First-principles data

With r²SCAN, we obtain for interstitial O near the interface of Al2O3 on Ge(001) (1.5 Å into the Ge from interface 2, the lower (001) face of Ge against Al2O3, bonded to 2 Ge at charge 0, bonded to 1 Al + 2 Ge at charge -2) (remark: one site in one model; one charge is only metastable; not converged with the cell's size; the same calculation in HSE06 missed its lab check) a trap energy E_T − E_V for the 0/-1 transition, referenced to the Ge valence band of 0.94 eV, a trap energy E_T − E_V for the 0/-2 transition, referenced to the Ge valence band of 0.65 eV and a trap energy E_T − E_V for the -1/-2 transition, referenced to the Ge valence band of 0.36 eV.